DFT results

According to r2SCAN+rVV10, Cs₂Se₄Te in C2/m has a binding energy of a hydrogen-like acceptor of 108.2 meV, an orbital radius of a hydrogen-like acceptor of 5.7 Å, a binding energy of a hydrogen-like donor of 59.6 meV, an orbital radius of a hydrogen-like donor of 9.8 Å and a static permittivity that screens a point charge of 12.6.
According to r2SCAN+rVV10, Bi₃InSe₆ in R3m has a binding energy of a hydrogen-like acceptor of 4.9 meV, an orbital radius of a hydrogen-like acceptor of 34.6 Å, a binding energy of a hydrogen-like donor of 1.8 meV, an orbital radius of a hydrogen-like donor of 99.9 Å and a static permittivity that screens a point charge of 42.3.
According to r2SCAN, magnesium thiogallate in Imma has a binding energy of a hydrogen-like acceptor of 84.3 meV, an orbital radius of a hydrogen-like acceptor of 5.3 Å, a binding energy of a hydrogen-like donor of 10.1 meV, an orbital radius of a hydrogen-like donor of 46.6 Å and a static permittivity that screens a point charge of 15.3.
According to r2SCAN+rVV10, BiSiTe₃ in R3̄ has a binding energy of a hydrogen-like acceptor of 23.2 meV, an orbital radius of a hydrogen-like acceptor of 12.7 Å, a binding energy of a hydrogen-like donor of 5.2 meV, an orbital radius of a hydrogen-like donor of 63.1 Å and a static permittivity that screens a point charge of 22.7.
According to r2SCAN, BiBO3 in P21/c has a binding energy of a hydrogen-like acceptor of 108.1 meV, an orbital radius of a hydrogen-like acceptor of 4.4 Å and a static permittivity that screens a point charge of 16.7.
According to r2SCAN, SrAg2SiS4 in I222 has a binding energy of a hydrogen-like acceptor of 52.4 meV, an orbital radius of a hydrogen-like acceptor of 11.5 Å, a binding energy of a hydrogen-like donor of 33.4 meV, an orbital radius of a hydrogen-like donor of 17.8 Å and a static permittivity that screens a point charge of 12.2.
At the r2SCAN+rVV10 level, Bi₄Cs₂Se₇ in P2₁/m shows a binding energy of a hydrogen-like acceptor of 12.0 meV, an orbital radius of a hydrogen-like acceptor of 17.5 Å, a binding energy of a hydrogen-like donor of 5.9 meV, an orbital radius of a hydrogen-like donor of 39.3 Å and a static permittivity that screens a point charge of 32.3.
At the r2SCAN level, Ag₃Cu₃P₂S₈ in P1 shows a binding energy of a hydrogen-like acceptor of 142.7 meV, an orbital radius of a hydrogen-like acceptor of 5.3 Å, a binding energy of a hydrogen-like donor of 38.7 meV, an orbital radius of a hydrogen-like donor of 19.5 Å and a static permittivity that screens a point charge of 9.5.
According to r2SCAN+rVV10, BeSiAs2 in Pna21 has a binding energy of a hydrogen-like acceptor of 66.4 meV, an orbital radius of a hydrogen-like acceptor of 10.3 Å, a binding energy of a hydrogen-like donor of 100.2 meV, an orbital radius of a hydrogen-like donor of 6.1 Å and a static permittivity that screens a point charge of 10.4.
According to r2SCAN+rVV10, GeSTe in P2₁/c has a binding energy of a hydrogen-like acceptor of 81.2 meV, an orbital radius of a hydrogen-like acceptor of 8.6 Å, a binding energy of a hydrogen-like donor of 70.8 meV, an orbital radius of a hydrogen-like donor of 9.8 Å and a static permittivity that screens a point charge of 10.2.